formula, case, method, remark, result
CH3 on the (110) surface of molybdenum precovered with 2.9 (CH3)3CN species per nm², simulation cell of 1.75 nm² in the surface plane, rev-vdW-DF2, this method missed its lab check on clean surfaces, ΔE_ads (negative for stable adsorption) -2.55 eV
RhCl(PF3)2 adsorbed on Rh(211) with an Si precoverage of 4.5 nm⁻², simulation cell of 1.78 nm² in the surface plane, rev-vdW-DF2, this method missed its lab check on clean surfaces; a bond is so stretched that an adsorbate may be little more than its pieces; it may split as it lands, ΔE_ads (negative for stable adsorption) -4.19 eV
WCl5 adsorbed on fluorinated bixbyite In2O3(111) with 3.4 bridging F per nm², "non-dissociative adsorption, θ = 0.56 nm⁻²", r²SCAN+rVV10, "not checked against measurements; partly dissociated, with a bond stretched by over 18%; the gap nearly closes, so it's sensitive to the cell and method; a bond of the surface opens", binding energy to the surface (negative if bound) -3.19 eV
AlI3 on Al/Sc-terminated Al3Sc(111) with 5.2 preadsorbed I atoms/nm², simulation cell of 1.16 nm² in the surface plane, optB88-vdW//rev-vdW-DF2, the same calculation in rev-vdW-DF2 missed its lab check on clean surfaces; an adsorbed state may be short-lived, ΔE_ads (negative for stable adsorption) -0.73 eV; coverage-induced change in adsorption energy from the clean surface (positive if weaker) 1.81 eV
"Al(C2H5)3/CoAl(110) adsorption system (Al/Co-terminated, 4.4 C2H5/nm² preadsorbed)", simulation cell of 0.91 nm² in the surface plane, optB88-vdW//rev-vdW-DF2, the same calculation in rev-vdW-DF2 missed its lab check on clean surfaces; an adsorbed state may be short-lived; it may split as it lands, ΔE_ads (negative for stable adsorption) -0.95 eV
Nb(CH3)3Cl2/Si-terminated NbSi2(10-12) with an Cl precoverage of 7.8 nm⁻², simulation cell of 1.53 nm² in the surface plane, rev-vdW-DF2, this method missed its lab check on clean surfaces; the surface itself rearranges; an adsorbed state may be short-lived; the layer has a lower arrangement that the search missed, ΔE_ads (negative for stable adsorption) -0.47 eV
Al(N(CH3)2)2I adsorbed at the Al termination of D0₂₃ ZrAl3(110), -, rev-vdW-DF2, "this method missed its lab check; some starts fell apart, so it may be short-lived", "ΔE_ads (negative for stable adsorption) -3.10 eV; ΔE_f (vs. Al(s), CH4(g), NH3(g), HI(g), H2(g)) -0.80 eV"
"O2 on the α-Al2O3(1-102) facet, hydroxylated with 4.1 terminal and 4.1 bridging OH per nm²", "non-dissociative adsorption, θ = 0.82 nm⁻²", HSE06-D3//r²SCAN+rVV10, not checked against measurements, binding energy to the surface (negative if bound) -0.11 eV
Cu(hfac)(cod) adsorbed on Al-terminated θ-CuAl2(001) precovered with 1.6 CH3CH(CH2)CH3 per nm², "1.83 nm² cell, cod: 1,5-cyclooctadiene, hfac: hexafluoroacetylacetonate", optB88-vdW//rev-vdW-DF2, the same calculation in rev-vdW-DF2 missed its lab check on clean surfaces; the surface itself rearranges; an adsorbed state may be short-lived; it may split as it lands; the layer has a lower arrangement that the search missed, ΔE_ads (negative for stable adsorption) -3.89 eV
(CH3)2NNH2 on the (0001) surface of ruthenium precovered with 2.9 CH2CHCH2 species per nm², simulation cell of 1.02 nm² in the surface plane, optB88-vdW//rev-vdW-DF2, the same calculation in rev-vdW-DF2 missed its lab check on clean surfaces, ΔE_ads (negative for stable adsorption) -1.15 eV; coverage-induced change in adsorption energy from the clean surface (positive if weaker) 0.66 eV
"CHF3 on Ge(100)-(2×1) where every dimer carries one OH on one atom and one H on the other, the OH always on the same side of the row", "non-dissociative adsorption, θ = 0.78 nm⁻²", r²SCAN+rVV10, not checked against measurements, binding energy to the surface (negative if bound) -0.39 eV
Al(CH3CH(CH2)CH3)2(dmap) adsorbed on Al-terminated NiAl(100), dmap: 1-dimethylamino-2-propoxide, optB88-vdW//rev-vdW-DF2, the same calculation in rev-vdW-DF2 missed its lab check, "ΔE_ads (negative for stable adsorption) -2.82 eV; ΔE_f (vs. Al(s), CH4(g), H2O(g), NH3(g), H2(g)) 4.91 eV"